Simulation summary

AlZnPt$_2$Ni$_2$Ti$_2$ [No. 115] by DFT (r2SCAN) -> ρλ along the worst axis 10.9 ×10⁻¹⁶ Ω m²
Pt$_2$Ni$_2$ZrHf$_2$As$_4$ [No. 6] by DFT (r2SCAN) -> bulk elastic modulus 140 GPa
TaGeSb [P4/nmm] by DFT (r2SCAN) -> stiffness coefficient c$_{11}$ 226 GPa, stiffness coefficient c$_{12}$ 91.0 GPa, stiffness coefficient c$_{13}$ 77.4 GPa, stiffness coefficient c$_{33}$ 297 GPa, stiffness coefficient c$_{44}$ 87.2 GPa, stiffness coefficient c$_{66}$ 114 GPa
BaMoP$_2$O$_8$ [No. 147] by hybrid DFT (HSE06) -> theoretical direct gap E$_g$^dir 2.11 eV
CaPtAl4Ge2 [R-3m] by DFT (r2SCAN) -> N(E$_F$) 0.30 per eV per atom
Ga$_2$Cu$_2$Mn$_4$N [No. 123] by DFT (r2SCAN) -> EFG V$_{zz}$ (Cu) -2.29 ×10²¹ V/m², quadrupole asymmetry parameter for copper 0.34, Cu quadrupolar coupling constant C$_Q$ (absolute value) 12.2 MHz, highest zero-field quadrupole resonance frequency of the Cu nuclei 6.20 MHz, EFG V$_{zz}$ (Ga) 3.03 ×10²¹ V/m², quadrupole asymmetry parameter for gallium 0.54
In$_2$Pd$_4$LaBa [No. 187] by DFT (r2SCAN) -> stiffness coefficient c$_{11}$ 121 GPa, stiffness coefficient c$_{12}$ 61.6 GPa, stiffness coefficient c$_{13}$ 36.7 GPa, stiffness coefficient c$_{33}$ 80.6 GPa, stiffness coefficient c$_{44}$ 19.9 GPa
MnFeB [P-1] by DFT (r2SCAN) -> Mn 3d orbital occupancy per atom 5.7, mean energy of the filled manganese 3d states measured from the Fermi level -2.93 eV, Fe 3d orbital occupancy per atom 6.7, mean energy of the filled iron 3d states measured from the Fermi level -2.89 eV, B 2p orbital occupancy per atom 2.8, mean energy of the filled boron 2p states measured from the Fermi level -4.83 eV
Zn$_2$Cu$_7$Sc$_3$ [No. 166] by DFT (r2SCAN) -> formation energy -0.24 eV atom⁻¹
Ni5Se8 [F-43m] by DFT (r2SCAN) -> average Ni Bader charge 0.48 e, average Se Bader charge -0.30 e
MnYFrSe$_3$ [No. 63] by DFT (r2SCAN) -> average on-site plus induced spin moment μ$_s$ per Mn 4.9 μ_B
SnPtPdSr [No. 160] by DFT (r2SCAN) -> shear modulus 28.8 GPa, tensile modulus 75.6 GPa, Poisson's ratio ν 0.31, volumetric mass density 8.78 g/cm³, bulk modulus B 61.7 GPa, elastic anisotropy index Aᵁ 1.4